First-principles data

Y2Mn3Al9(112) surface (space group No. 63) | r2SCAN meta-GGA | surface energy: 1.57 J/m2
Pt11Ge6(231) surface (space group No. 44) | r2SCAN meta-GGA | surface energy: 1.20 J/m2
Cu3Ge2Nb2O12(111) surface (space group No. 201) | r2SCAN+U | surface energy: 1.48 J/m2
AgTaO3(31-1) surface (space group No. 15) | r2SCAN meta-GGA (remark: perhaps lowered by a distortion) | surface energy: 0.82 J/m2
KC6(0001) surface (space group No. 194) | r2SCAN+rVV10 | surface energy: 0.32 J/m2
LaLuSe3(100) surface (space group No. 62) | r2SCAN+rVV10 | surface energy: 0.85 J/m2
NbOI3 (space group C2), (201) surface | r2SCAN+rVV10 | surface energy: 0.18 J/m2
Pd2AuTl (space group P4/mmm), (111) surface | r2SCAN meta-GGA | surface energy: 0.97 J/m2
Mg10Sb2Te7(10-2) surface (space group No. 5) | r2SCAN+rVV10 | surface energy: 0.51 J/m2
SnGe6(24-61) surface (space group No. 148) | r2SCAN+rVV10 | surface energy: 1.20 J/m2
LaBi2Se(010) surface (space group No. 63) | rev-vdW-DF2 | surface energy: 0.21 J/m2
CsRbCd2Cl6(001) surface (space group No. 31) | r2SCAN+rVV10 | surface energy: 0.36 J/m2
Zr2BS (space group P63/mmc), (10-12) surface | r2SCAN meta-GGA | surface energy: 1.94 J/m2
Zr2N(301) surface (space group No. 136) | r2SCAN meta-GGA | surface energy: 2.21 J/m2
Sr6WO6F6 (space group R-3), (01-12) surface | r2SCAN+rVV10 | surface energy: 0.86 J/m2
LaTmO2Te(110) surface (space group No. 107) | r2SCAN meta-GGA | surface energy: 1.05 J/m2
NiB4 (space group R-3m), (10-11) surface, no spin | r2SCAN meta-GGA | surface energy: 2.17 J/m2
Ca4P2O(112) surface (space group No. 122) | r2SCAN+rVV10 (remark: may be polar) | surface energy: 0.67 J/m2
Ti13Pt19N6(111) surface (space group No. 221) | r2SCAN meta-GGA | surface energy: 1.74 J/m2
TlSrO2(10-14) surface (space group No. 166) | r2SCAN meta-GGA (remark: perhaps lowered by a distortion) | surface energy: 0.02 J/m2
ZnInGeAs3(20-1) surface (space group No. 8) | r2SCAN+rVV10 | surface energy: 0.81 J/m2
Ti3Os2SnO(211) surface (space group No. 227) | r2SCAN meta-GGA | surface energy: 1.81 J/m2
La3Si2(10-11) surface (space group No. 148) | r2SCAN meta-GGA | surface energy: 0.77 J/m2
PbIn16Se7S16(-111) surface (space group No. 1) | r2SCAN meta-GGA | surface energy: 0.33 J/m2